Within PBE+U, La2Ag2Hf3O10 in I4/mmm (in the La2Ag2Ti3O10 lattice) (remark: doubtful) is found to have a hole mass (harmonic mean over directions) of 2.027 m_e.
Within DFT-PBE, a freestanding sheet of WMoS4 (biaxial strain ε_∥ = +0.75%) is found to have a hole mass (harmonic mean over directions) of 2.072 m_e, an energy relative to the unstrained cell of 1.742 meV/atom and a mean in-plane stress, positive in tension of 1.240 N/m.
Within DFT-PBEsol, Mg3SnO4 in Cm (remark: doubtful) is found to have a hole mass (harmonic mean over directions) of 5.396 m_e.
Within r2SCAN+rVV10, TaVO5 in Pm is found to have a hole mass (harmonic mean over directions) of 1.974 m_e.
Within DFT-PBE, MgZn4O5 in R3m is found to have a hole mass (harmonic mean over directions) of 0.554 m_e.
ReSSe in P-1 was studied in DFT (LDA), where its hole mass (harmonic mean over directions) equals 1.004 m_e.
BeAl2O4 in Pnma (+3.38% shear strain between [001] and [100]) was studied in MS2, where its hole mass (harmonic mean over directions) equals 1.117 m_e.
Within DFT-PBE, Ba4HgSnS6 in P-3m1 is found to have a hole mass (harmonic mean over directions) of 5.714 m_e.
B3 AlP was studied in DFT-PBE, where its hole mass (harmonic mean over directions) equals 0.348 m_e.
InScN2 in P3m1 (-1% isotropic strain within the (0001) plane) was studied in DFT-PBEsol (remark: doubtful), where its hole mass (harmonic mean over directions) equals 1.076 m_e.
rock-salt SrS in Fm-3m (under an applied pressure of 3 GPa) was studied in DFT-PBEsol, where its hole mass (harmonic mean over directions) equals 0.485 m_e.
Within rev-vdW-DF2, HfZr2S6 in P-3m1 is found to have a hole mass (harmonic mean over directions) of 0.701 m_e.